Relaxed structures from a DFT study of these cases:
- an O vacancy with added F near the interface of SiO2 on Si0.5Ge0.5(001) strained to Si
- an O vacancy near the interface of SiO2 on Si0.5Ge0.5(001) strained to Si

They can include metastable forms and reference structures, such as a clean host or a free molecule. Learned potentials proposed many of the starting structures, and made any amorphous part.

A periodic cell (FGe44H6O68Si89, charge -1), relaxed in r2SCAN:
208
Lattice="10.8886 0 0 0 10.8886 0 0.5626 0.159 30.5215" pbc="T T T"
O 2.856 8.159 0.132
O 8.368 2.666 0.245
Si 4.396 4.14 0.625
Si 1.688 7.08 0.588
Si 3.927 9.32 0.627
Si 1.316 1.242 0.705
Si 9.139 9.107 0.745
Si 7.275 1.539 0.763
Si 9.438 3.781 0.835
Si 7.496 7.354 0.758
Si 2.796 5.39 1.866
Ge 5.613 8.231 1.944
Si 8.305 5.497 1.993
Ge 0.135 8.229 1.965
Si 2.804 10.879 2.006
Ge 5.713 2.797 2.051
Si 8.273 10.821 2.119
Ge 0.091 2.627 2.175
Ge 4.195 6.766 3.309
Ge 4.208 1.391 3.366
Si 1.522 4.082 3.394
Ge 9.702 6.794 3.431
Si 1.481 9.556 3.434
Si 7.011 4.164 3.475
Si 6.87 9.557 3.488
Ge 9.607 1.268 3.567
Si 2.866 8.179 4.748
Si 2.877 2.771 4.796
Ge 5.546 5.44 4.838
Si 8.296 8.196 4.801
Si 8.309 2.77 4.864
Ge 0.163 5.399 4.854
Ge 0.136 10.813 4.936
Ge 5.524 10.903 4.878
Ge 1.537 1.39 6.235
Si 4.18 4.093 6.247
Ge 1.555 6.824 6.222
Ge 6.963 6.832 6.232
Si 4.145 9.516 6.226
Ge 6.951 1.403 6.261
Si 9.653 4.074 6.266
Si 9.601 9.491 6.281
Si 8.29 5.417 7.631
Ge 5.565 8.222 7.646
Si 2.83 10.863 7.638
Ge 0.147 2.751 7.679
Ge 5.571 2.785 7.67
Si 2.854 5.433 7.654
Ge 11.026 8.178 7.656
Si 8.281 10.873 7.656
Ge 4.165 1.372 9.031
Ge 9.633 6.777 9.047
Ge 9.622 1.358 9.082
Si 1.528 4.095 9.071
Si 6.972 4.109 9.075
Ge 4.189 6.821 9.073
Si 1.501 9.541 9.06
Si 6.936 9.561 9.068
Si 8.283 8.179 10.414
Si 2.872 2.762 10.464
Si 8.288 2.762 10.49
Ge 5.587 5.433 10.489
Ge 11.009 5.393 10.476
Si 2.845 8.227 10.471
Ge 5.544 10.912 10.463
Ge 11.019 10.858 10.495
Si 9.585 9.496 11.828
Ge 1.555 1.376 11.881
Ge 6.892 1.425 11.906
Si 4.213 4.082 11.891
Si 9.632 4.075 11.91
Ge 1.528 6.791 11.856
Ge 6.985 6.827 11.894
Si 4.163 9.601 11.876
Ge 10.946 8.131 13.215
Ge 5.573 8.272 13.222
Si 8.209 10.822 13.191
Ge 11.059 2.751 13.285
Si 2.903 5.432 13.268
Si 8.28 5.397 13.323
Ge 5.54 2.811 13.422
Si 2.881 10.929 13.359
Ge 9.577 1.284 14.521
Si 1.469 9.461 14.54
Ge 4.234 6.896 14.637
Si 1.582 4.101 14.67
Ge 9.614 6.771 14.733
Si 6.898 9.572 14.702
Si 6.945 4.175 14.843
Ge 4.15 1.461 14.923
Si 10.938 10.73 15.814
Si 8.34 2.662 16.023
Si 2.736 8.146 15.993
Ge 11.142 5.449 16.075
Si 8.256 8.211 16.05
Ge 5.663 5.741 16.215
Ge 5.623 10.921 16.247
Si 3.008 3.124 16.32
O 1.073 0.873 16.571
Si 10.097 3.642 17.204
Si 9.518 9.663 17.306
Si 2.01 6.391 17.387
Si 3.976 9.568 17.358
Si 7.409 1.095 17.523
Si 4.152 4.663 17.635
Si 0.775 1.999 17.696
O 2.269 2.631 17.759
Ge 6.98 7.154 17.766
O 8.498 10.813 17.912
O 5.445 3.625 18.102
H 3.09 10.504 18.11
H 9.717 4.013 18.579
O 10.191 8.841 18.559
O 1.262 7.002 18.756
O 7.105 1.855 18.943
Si 5.387 8.538 18.865
O 11.154 1.212 19.02
F 3.716 4.92 19.187
Si 6.466 3.314 19.289
Si 10.781 7.564 19.382
O 7.642 4.439 19.463
O 9.665 6.373 19.459
Si 8.081 6.001 19.631
O 5.997 9.833 19.708
O 4.805 7.526 20.032
Si 10.898 1.235 20.606
O 5.718 3.226 20.713
O 11.133 8.111 20.874
O 9.318 1.163 21.003
O 4.694 0.823 21.174
O 0.628 2.61 21.159
O 7.78 6.365 21.209
Si 5.657 10.419 21.181
O 0.697 10.775 21.212
O 3.208 2.921 21.531
Si 4.708 2.378 21.628
Si 4.588 7.687 21.626
Si 10.949 9.407 21.811
O 1.585 4.973 21.891
O 7.035 10.876 21.876
O 3.069 7.266 21.986
O 4.905 9.237 22.013
O 9.353 9.645 22.031
Si 8.604 0.193 22.093
Si 1.743 3.349 22.052
O 5.566 6.733 22.489
Si 7.059 6.144 22.642
Si 2.35 6.071 22.797
O 5.272 2.54 23.146
O 7.023 4.579 23.089
O 0.762 9.153 23.239
O 8.806 0.836 23.56
O 1.45 2.858 23.565
O 3.49 5.231 23.589
O 7.778 6.969 23.846
O 1.373 6.698 23.921
Si 6.244 3.495 24.015
H 1.934 3.254 24.296
Si 0.696 8.072 24.428
O 7.258 2.544 24.843
O 10.07 7.742 24.82
Si 8.122 1.183 24.969
O 5.365 4.311 25.112
Si 3.956 5.092 25.117
Si 8.614 7.219 25.204
O 7.188 10.814 25.439
O 1.432 8.669 25.721
O 2.78 4.2 25.806
O 4.098 6.544 25.805
O 9.334 1.444 26.011
O 8.727 5.812 26.022
O 7.964 8.365 26.162
O 5.444 8.829 26.201
Si 6.89 9.552 26.417
H 2.884 10.616 26.428
O 0.789 2.68 26.65
Si 4.566 7.645 26.896
Si 2.177 9.434 26.93
Si 10.182 2.231 27.128
Si 2.065 3.561 27.104
O 9.392 3.61 27.484
Si 8.995 5.188 27.491
O 3.261 8.365 27.538
O 3.152 2.617 27.837
O 5.32 4.16 27.907
O 6.924 10.156 27.93
O 5.444 6.84 28.008
O 1.094 9.918 28.039
O 1.65 4.769 28.085
O 5.415 1.456 28.239
O 10.214 6.035 28.18
O 7.635 5.348 28.347
O 10.378 1.176 28.353
Si 4.604 2.827 28.511
Si 6.047 5.453 28.593
Si 6.173 0.229 28.994
Si 0.603 5.53 29.051
Si 11.042 10.755 29.059
O 9.924 9.756 29.689
O 1.419 6.723 29.777
H 7.754 7.287 29.848
O 5.095 10.225 29.815
O 7.257 0.911 29.974
O 4.458 3.128 30.097
O 10.916 4.469 30.114
H 2.453 2.323 30.248
O 5.76 5.389 30.194
O 0.996 0.329 30.353

A periodic cell (FGe44H6O68Si89, net moment 1 μB), relaxed in r2SCAN:
208
Lattice="10.8886 0 0 0 10.8886 0 0.5626 0.159 30.5215" pbc="T T T"
O 2.855 8.161 0.136
O 8.369 2.668 0.248
Si 4.388 4.143 0.627
Si 1.685 7.084 0.587
Si 3.925 9.323 0.626
Si 1.308 1.243 0.705
Si 9.13 9.104 0.743
Si 7.274 1.542 0.761
Si 9.438 3.783 0.836
Si 7.489 7.352 0.755
Si 2.792 5.395 1.867
Ge 5.611 8.233 1.942
Ge 5.71 2.798 2.046
Si 8.3 5.498 1.989
Ge 0.129 8.231 1.961
Si 2.801 10.882 2.002
Si 8.271 10.822 2.115
Ge 0.094 2.635 2.175
Ge 4.194 6.768 3.305
Ge 4.207 1.391 3.359
Si 1.522 4.087 3.394
Ge 9.699 6.793 3.424
Si 1.478 9.557 3.427
Si 7.009 4.163 3.468
Si 6.868 9.557 3.483
Ge 9.609 1.268 3.559
Si 2.865 8.181 4.741
Si 2.877 2.77 4.788
Ge 0.158 5.401 4.848
Ge 5.546 5.439 4.829
Si 8.296 8.195 4.792
Si 8.309 2.77 4.854
Ge 0.136 10.813 4.928
Ge 5.521 10.903 4.87
Ge 1.538 1.389 6.225
Ge 6.95 1.402 6.248
Si 4.182 4.092 6.235
Ge 1.552 6.826 6.21
Ge 6.963 6.83 6.222
Si 4.143 9.517 6.219
Si 9.651 4.074 6.258
Si 9.601 9.489 6.27
Si 2.853 5.433 7.634
Si 8.288 5.415 7.622
Ge 5.566 8.221 7.633
Ge 11.025 8.178 7.645
Si 2.829 10.862 7.63
Si 8.28 10.871 7.639
Ge 0.147 2.75 7.665
Ge 5.571 2.783 7.659
Ge 4.169 1.368 9.021
Si 1.534 4.094 9.049
Ge 9.634 6.777 9.035
Ge 9.621 1.354 9.063
Si 6.97 4.106 9.064
Ge 4.183 6.82 9.052
Si 1.497 9.542 9.051
Si 6.94 9.558 9.051
Si 2.872 2.762 10.446
Si 8.285 8.181 10.401
Ge 5.551 10.905 10.448
Si 8.29 2.755 10.47
Ge 5.576 5.432 10.466
Ge 11.02 5.392 10.452
Si 2.847 8.226 10.452
Ge 11.012 10.858 10.483
Ge 1.528 6.794 11.837
Si 9.582 9.497 11.824
Ge 1.55 1.38 11.858
Ge 6.904 1.412 11.891
Si 4.211 4.08 11.873
Si 9.649 4.066 11.873
Ge 6.97 6.831 11.863
Si 4.171 9.59 11.855
Si 2.9 5.433 13.248
Si 8.29 5.395 13.246
Ge 10.951 8.132 13.204
Ge 5.575 8.272 13.223
Si 8.21 10.817 13.198
Ge 11.052 2.742 13.277
Si 2.882 10.924 13.312
Ge 5.543 2.802 13.391
Ge 9.589 1.265 14.533
Si 1.478 9.476 14.514
Si 1.574 4.114 14.649
Ge 4.239 6.872 14.631
Ge 9.572 6.776 14.68
Si 6.897 9.57 14.713
Si 6.998 4.154 14.763
Ge 4.157 1.425 14.872
Si 10.966 10.725 15.833
Si 8.333 2.649 16.017
Ge 11.035 5.4 16.024
Si 2.786 8.201 15.964
Ge 5.791 5.752 16.119
Si 8.258 8.204 16.057
Si 2.981 3.056 16.245
Ge 5.615 10.924 16.259
O 1.09 0.884 16.589
Si 10.068 3.616 17.231
Si 1.7 6.622 17.27
Si 9.523 9.656 17.31
Si 4.462 4.4 17.399
Si 3.977 9.586 17.396
Si 7.41 1.093 17.536
Si 0.783 2.008 17.716
O 2.261 2.696 17.727
Ge 6.976 7.155 17.788
O 8.498 10.81 17.867
O 5.536 3.418 18.128
H 3.063 10.511 18.126
H 9.71 4.036 18.595
F 3.741 5.132 18.639
O 10.093 8.886 18.641
O 1.169 7.119 18.738
Si 5.372 8.529 18.898
O 11.192 1.218 19.043
O 7.218 1.797 19.011
Si 6.558 3.235 19.36
O 7.657 4.426 19.474
O 9.638 6.387 19.508
Si 10.699 7.62 19.455
Si 8.057 5.998 19.669
O 5.992 9.826 19.724
O 4.79 7.521 20.061
Si 10.92 1.243 20.632
O 5.747 3.203 20.739
O 11.106 8.129 20.933
O 9.339 1.176 21.016
O 4.692 0.821 21.188
O 0.649 2.624 21.166
O 7.739 6.353 21.234
Si 5.663 10.421 21.202
O 0.714 10.785 21.242
O 3.23 2.959 21.494
Si 4.709 2.372 21.654
Si 4.575 7.694 21.66
O 1.591 4.987 21.892
Si 10.956 9.436 21.875
O 7.046 10.892 21.869
O 3.051 7.287 22.007
O 4.915 9.24 22.035
Si 8.61 0.226 22.118
Si 1.766 3.366 22.056
O 9.364 9.681 22.093
O 5.539 6.725 22.515
Si 7.03 6.135 22.68
Si 2.336 6.086 22.819
O 7.001 4.567 23.109
O 5.252 2.54 23.173
O 0.787 9.174 23.288
O 8.785 0.902 23.568
O 1.504 2.851 23.562
O 3.478 5.246 23.603
O 1.348 6.7 23.935
O 7.748 6.966 23.871
Si 6.221 3.495 24.052
H 1.96 3.258 24.306
Si 0.681 8.073 24.462
O 10.041 7.759 24.796
O 7.224 2.548 24.89
Si 8.105 1.194 24.995
O 5.343 4.327 25.131
Si 3.933 5.106 25.138
Si 8.601 7.221 25.221
O 7.189 10.803 25.43
O 2.756 4.201 25.804
O 4.069 6.555 25.825
O 1.397 8.632 25.779
O 9.318 1.445 26.033
O 8.734 5.813 26.028
O 7.957 8.362 26.183
O 5.438 8.829 26.201
Si 6.882 9.553 26.423
H 2.855 10.607 26.399
O 0.775 2.678 26.657
Si 4.557 7.655 26.911
Si 2.165 9.436 26.95
Si 10.171 2.234 27.147
Si 2.05 3.561 27.109
O 9.384 3.614 27.499
Si 8.99 5.192 27.503
O 3.264 8.386 27.56
O 3.144 2.621 27.835
O 5.309 4.167 27.913
O 6.916 10.168 27.928
O 5.437 6.846 28.016
O 1.641 4.775 28.084
O 1.103 9.941 28.066
O 5.407 1.464 28.245
O 10.205 6.042 28.192
O 7.626 5.356 28.348
O 10.369 1.184 28.373
Si 4.593 2.833 28.515
Si 6.039 5.458 28.598
Si 6.167 0.238 28.996
Si 0.599 5.535 29.054
Si 11.029 10.761 29.077
O 9.911 9.749 29.686
O 1.418 6.727 29.778
H 7.746 7.287 29.846
O 5.094 10.229 29.818
O 7.255 0.916 29.974
O 4.439 3.135 30.101
O 10.919 4.472 30.12
H 2.438 2.302 30.225
O 5.756 5.392 30.201
O 0.958 0.327 30.391

A periodic cell (FGe44H6O68Si89, charge +1), relaxed in r2SCAN:
208
Lattice="10.8886 0 0 0 10.8886 0 0.5626 0.159 30.5215" pbc="T T T"
O 2.877 8.142 0.147
O 8.394 2.65 0.262
Si 4.405 4.136 0.628
Si 1.705 7.067 0.596
Si 3.946 9.305 0.637
Si 1.328 1.226 0.715
Si 9.151 9.089 0.745
Si 7.295 1.528 0.769
Si 9.463 3.767 0.844
Si 7.513 7.333 0.766
Si 2.811 5.377 1.879
Ge 5.728 2.785 2.049
Si 8.323 5.478 2.003
Ge 0.148 8.214 1.969
Ge 5.633 8.21 1.953
Si 2.815 10.857 2.015
Si 8.289 10.803 2.122
Ge 0.118 2.617 2.186
Ge 4.218 6.741 3.318
Ge 4.229 1.372 3.364
Si 1.546 4.064 3.406
Ge 9.724 6.774 3.435
Si 1.498 9.53 3.442
Si 7.03 4.138 3.479
Si 6.892 9.534 3.492
Ge 9.632 1.243 3.566
Si 2.9 2.744 4.8
Ge 5.565 5.407 4.847
Si 2.887 8.151 4.752
Si 8.317 8.172 4.803
Si 8.331 2.741 4.862
Ge 0.181 5.376 4.859
Ge 0.152 10.785 4.942
Ge 5.54 10.878 4.876
Ge 1.562 1.358 6.234
Ge 1.58 6.792 6.226
Ge 6.986 6.801 6.231
Si 4.166 9.488 6.225
Ge 6.974 1.369 6.257
Si 9.675 4.044 6.264
Si 4.203 4.055 6.26
Si 9.619 9.461 6.289
Si 8.31 5.382 7.628
Ge 5.588 8.192 7.64
Si 2.847 10.822 7.637
Ge 0.172 2.72 7.671
Ge 5.594 2.735 7.678
Si 2.878 5.401 7.662
Ge 0.159 8.142 7.656
Si 8.295 10.842 7.661
Ge 4.191 1.308 9.039
Ge 9.659 6.735 9.046
Ge 9.647 1.33 9.073
Si 1.556 4.053 9.07
Si 6.991 4.072 9.066
Ge 4.216 6.795 9.073
Si 1.519 9.502 9.062
Si 6.955 9.518 9.071
Si 8.312 8.142 10.408
Si 2.901 2.711 10.455
Si 8.313 2.735 10.475
Ge 5.614 5.4 10.48
Ge 11.041 5.352 10.473
Si 2.864 8.189 10.474
Ge 5.552 10.833 10.49
Ge 11.033 10.821 10.485
Si 9.607 9.458 11.824
Ge 1.579 1.325 11.864
Ge 6.928 1.375 11.87
Si 4.236 4.047 11.868
Si 9.664 4.037 11.902
Ge 1.552 6.755 11.86
Ge 7.021 6.786 11.888
Si 4.165 9.52 11.929
Ge 10.983 8.108 13.217
Si 8.218 10.775 13.172
Ge 11.068 2.682 13.262
Si 2.898 5.352 13.262
Si 8.371 5.418 13.318
Ge 5.598 8.162 13.272
Ge 5.584 2.775 13.364
Si 2.873 10.89 13.375
Ge 9.616 1.198 14.497
Si 1.471 9.418 14.588
Si 1.554 4.045 14.658
Ge 4.247 6.723 14.714
Si 6.9 9.54 14.686
Si 7.072 4.076 14.753
Ge 9.672 6.794 14.79
Ge 4.198 1.444 14.857
Si 10.917 10.682 15.882
Si 8.447 2.625 15.977
Si 2.835 8.144 15.993
Ge 11.17 5.398 16.122
Si 8.262 8.249 16.078
Si 3.029 3.076 16.236
Ge 5.989 5.711 16.175
Ge 5.627 10.91 16.194
O 1.055 0.862 16.575
Si 10.122 3.614 17.277
Si 7.307 1.206 17.432
Si 1.946 6.547 17.422
Si 3.993 9.612 17.362
Si 9.412 9.771 17.428
Si 0.814 1.967 17.733
O 2.34 2.559 17.703
Ge 6.993 7.208 17.835
Si 3.593 4.723 17.867
O 8.387 10.958 17.979
O 5.253 4.469 18.137
H 3.049 10.532 18.055
O 6.688 2.182 18.609
H 9.642 3.973 18.624
O 1.196 7.187 18.736
O 10.034 8.942 18.7
Si 5.346 8.566 18.891
O 11.218 1.183 19.058
Si 6.245 3.629 19.198
F 3.031 4.447 19.338
O 7.556 4.55 19.462
O 9.672 6.411 19.485
Si 10.721 7.666 19.459
Si 8.088 6.082 19.702
O 6.011 9.833 19.706
O 4.753 7.528 20.02
O 5.421 3.401 20.547
Si 10.883 1.242 20.643
O 11.134 8.155 20.936
O 9.285 1.131 20.96
O 4.743 0.892 21.061
O 0.552 2.651 21.168
Si 5.646 10.453 21.171
O 7.796 6.44 21.259
O 0.693 10.813 21.291
Si 4.647 2.422 21.589
Si 4.545 7.723 21.633
O 3.108 2.821 21.677
O 1.575 4.985 21.896
Si 10.954 9.444 21.902
O 7.025 10.857 21.88
O 3.039 7.271 21.977
O 4.828 9.291 21.963
Si 8.592 0.198 22.109
Si 1.65 3.362 22.114
O 9.354 9.657 22.088
O 5.56 6.8 22.476
Si 7.045 6.205 22.691
Si 2.338 6.076 22.816
O 5.374 2.566 23.023
O 7.017 4.629 23.074
O 0.786 9.174 23.308
O 8.799 0.886 23.545
O 1.258 2.93 23.616
O 3.496 5.243 23.58
O 1.376 6.703 23.942
O 7.731 7.014 23.907
Si 6.263 3.512 23.991
H 1.756 3.276 24.364
Si 0.695 8.065 24.479
O 7.262 2.563 24.828
O 10.057 7.73 24.797
Si 8.126 1.201 24.974
O 5.342 4.278 25.079
Si 3.949 5.086 25.118
Si 8.613 7.233 25.249
O 7.199 10.822 25.428
O 2.765 4.2 25.794
O 4.121 6.532 25.806
O 1.405 8.626 25.795
O 9.339 1.454 26.008
O 8.725 5.821 26.049
O 8.002 8.395 26.204
O 5.472 8.818 26.187
Si 6.902 9.567 26.424
H 2.878 10.594 26.406
O 0.797 2.673 26.655
Si 4.594 7.64 26.896
Si 2.192 9.422 26.96
Si 10.191 2.226 27.137
Si 2.07 3.56 27.108
O 9.405 3.606 27.495
Si 9.005 5.182 27.514
O 3.296 8.363 27.546
O 3.163 2.621 27.832
O 5.329 4.162 27.91
O 6.924 10.172 27.931
O 5.473 6.839 28.006
O 1.658 4.771 28.085
O 1.14 9.923 28.088
O 10.222 6.031 28.202
O 5.419 1.458 28.258
O 10.385 1.161 28.352
O 7.648 5.333 28.374
Si 4.61 2.831 28.515
Si 6.059 5.45 28.602
Si 6.18 0.233 29.007
Si 0.618 5.523 29.06
Si 11.049 10.75 29.076
O 9.933 9.736 29.692
O 1.437 6.712 29.79
O 5.114 10.219 29.835
H 7.768 7.262 29.859
O 7.272 0.906 29.984
O 4.455 3.133 30.102
O 10.944 4.457 30.129
H 2.476 2.286 30.246
O 5.763 5.392 30.204
O 0.962 0.331 30.396

A periodic cell (FGe44H6O68Si89, charge -1), relaxed in r2SCAN:
208
Lattice="10.8886 0 0 0 10.8886 0 0.5626 0.159 30.5215" pbc="T T T"
O 2.861 8.159 0.128
O 8.375 2.669 0.248
Si 4.396 4.151 0.636
Si 1.689 7.087 0.588
Si 3.931 9.321 0.622
Si 1.313 1.241 0.703
Si 7.497 7.351 0.749
Si 9.134 9.105 0.739
Si 7.279 1.546 0.767
Si 9.443 3.782 0.839
Si 2.796 5.397 1.867
Ge 5.617 8.229 1.934
Ge 5.717 2.801 2.049
Si 8.309 5.498 1.986
Ge 0.134 8.233 1.958
Si 2.806 10.878 1.995
Si 8.277 10.821 2.113
Ge 0.103 2.634 2.172
Ge 4.205 6.765 3.302
Ge 4.214 1.384 3.353
Si 1.532 4.082 3.392
Ge 9.709 6.79 3.42
Si 1.487 9.553 3.423
Si 7.023 4.162 3.466
Si 6.876 9.55 3.478
Ge 9.62 1.263 3.555
Si 2.873 8.176 4.735
Si 2.885 2.76 4.782
Si 8.321 2.765 4.848
Ge 0.167 5.395 4.844
Ge 5.559 5.433 4.825
Si 8.302 8.188 4.787
Ge 0.147 10.807 4.925
Ge 5.527 10.895 4.864
Ge 1.549 1.381 6.223
Ge 6.961 1.394 6.234
Si 4.201 4.074 6.222
Ge 1.566 6.816 6.203
Ge 6.973 6.822 6.22
Si 4.151 9.507 6.213
Si 9.663 4.065 6.253
Si 9.611 9.48 6.262
Si 2.875 5.415 7.614
Si 8.3 5.404 7.616
Ge 0.147 8.167 7.635
Ge 5.573 8.21 7.628
Si 2.841 10.852 7.626
Si 8.287 10.864 7.625
Ge 0.157 2.74 7.661
Ge 5.586 2.766 7.65
Ge 4.189 1.347 9.018
Si 1.564 4.08 9.031
Ge 4.199 6.791 9.041
Ge 9.649 6.763 9.026
Si 1.506 9.528 9.041
Si 6.949 9.554 9.037
Ge 9.624 1.342 9.052
Si 6.986 4.086 9.055
Si 2.892 2.744 10.435
Ge 11.054 5.378 10.426
Si 2.852 8.193 10.428
Si 8.296 8.179 10.379
Si 8.304 2.741 10.473
Ge 5.598 5.409 10.458
Ge 11.012 10.844 10.467
Ge 5.562 10.88 10.457
Ge 1.558 1.357 11.831
Si 9.704 4.051 11.847
Ge 1.534 6.783 11.835
Ge 6.999 6.823 11.835
Si 4.178 9.525 11.837
Si 9.585 9.485 11.815
Ge 6.915 1.393 11.898
Si 4.228 4.059 11.865
Si 2.908 5.417 13.232
Si 8.363 5.412 13.184
Ge 10.947 8.118 13.204
Ge 5.578 8.209 13.223
Si 8.225 10.794 13.205
Ge 11.094 2.728 13.276
Si 2.862 10.858 13.255
Ge 5.55 2.78 13.391
Ge 9.613 1.259 14.524
Si 1.448 9.461 14.532
Si 1.628 4.098 14.665
Si 7.062 4.194 14.659
Ge 4.252 6.803 14.657
Ge 9.595 6.772 14.715
Si 6.89 9.524 14.698
Ge 4.082 1.363 14.786
Si 8.318 2.678 15.935
Si 2.802 8.188 15.934
Si 10.925 10.711 15.876
Ge 11.082 5.386 16.036
Ge 5.751 5.572 16.122
Si 8.213 8.175 16.097
Si 3.08 3.041 16.238
Ge 5.584 10.929 16.167
O 1.074 0.858 16.615
Si 5.189 3.517 17.063
Si 10.048 3.606 17.196
Si 1.686 6.686 17.327
Si 7.246 1.253 17.418
Si 3.983 9.595 17.352
Si 9.361 9.753 17.356
Si 0.803 2.037 17.693
O 2.273 2.737 17.678
Ge 6.888 7.063 17.784
O 8.345 10.944 17.815
F 2.82 5.742 17.948
H 3.06 10.518 18.073
H 9.645 4.046 18.543
O 0.999 7.384 18.622
O 5.207 3.858 18.71
O 9.851 9.041 18.766
O 7.034 1.924 18.917
Si 5.327 8.515 18.885
O 0.351 1.266 19.051
Si 6.488 3.321 19.532
O 9.588 6.459 19.512
Si 10.564 7.758 19.452
O 7.688 4.422 19.611
Si 8.024 6.013 19.706
O 5.919 9.821 19.729
O 4.725 7.522 20.062
Si 10.956 1.27 20.63
O 11.048 8.185 20.94
O 9.369 1.21 21.008
O 5.96 3.058 21.026
O 0.711 2.627 21.194
Si 5.661 10.397 21.223
O 4.669 0.78 21.342
O 7.743 6.387 21.286
O 0.737 10.812 21.259
O 3.316 2.989 21.544
Si 4.566 7.676 21.665
Si 4.757 2.332 21.804
O 7.072 10.881 21.82
O 1.625 4.983 21.904
Si 10.966 9.479 21.903
O 3.037 7.308 22.046
Si 8.613 0.288 22.113
Si 1.831 3.365 22.074
O 4.972 9.194 22.078
O 9.395 9.763 22.198
O 5.503 6.663 22.502
Si 7.011 6.131 22.707
Si 2.334 6.091 22.84
O 7.003 4.572 23.182
O 0.826 9.177 23.299
O 5.2 2.531 23.36
O 8.705 1.031 23.543
O 1.565 2.851 23.584
O 3.475 5.265 23.642
O 1.321 6.685 23.947
O 7.685 6.994 23.907
Si 6.214 3.526 24.147
H 2.035 3.256 24.319
Si 0.671 8.07 24.46
O 10.017 7.782 24.759
Si 8.093 1.238 25.011
O 7.215 2.599 25.016
O 5.359 4.415 25.201
Si 3.928 5.146 25.173
Si 8.588 7.243 25.221
O 7.201 10.821 25.427
O 2.768 4.215 25.831
O 1.369 8.6 25.804
O 4.024 6.603 25.851
O 9.34 1.444 26.024
O 8.745 5.835 26.027
O 7.969 8.384 26.202
O 5.448 8.849 26.211
H 2.808 10.614 26.339
Si 6.893 9.575 26.425
O 0.779 2.686 26.668
Si 4.552 7.691 26.928
Si 2.145 9.45 26.936
Si 10.171 2.244 27.146
Si 2.052 3.568 27.124
O 9.38 3.625 27.487
Si 8.987 5.204 27.497
O 3.269 8.444 27.574
O 3.139 2.623 27.853
O 5.295 4.181 27.928
O 6.926 10.192 27.929
O 5.425 6.863 28.025
O 1.639 4.783 28.094
O 1.092 9.971 28.053
O 10.2 6.047 28.199
O 5.406 1.476 28.252
O 7.615 5.366 28.333
O 10.356 1.202 28.381
Si 4.589 2.842 28.528
Si 6.032 5.472 28.602
Si 6.169 0.249 29.001
Si 0.595 5.542 29.061
Si 11.02 10.775 29.076
O 9.908 9.754 29.68
O 1.414 6.736 29.779
H 7.759 7.286 29.838
O 5.098 10.229 29.812
O 7.255 0.925 29.978
O 4.441 3.14 30.114
O 10.92 4.472 30.119
H 2.442 2.294 30.217
O 5.761 5.401 30.205
O 0.952 0.333 30.39
